Computed values

HfZr2TiN4 (No. 47) by PBEsol → formation energy from the elements -1.9 eV per atom
Ga4AlP3As2 (R3m) by r²SCAN → formation energy from the elements -0.5 eV per atom
PtAu2Al (No. 140) by MACE-MPA-0 (machine-learned potential) → formation energy from the elements -0.4 eV per atom
CuGePAs (No. 160) by r²SCAN → formation energy from the elements 0.0 eV per atom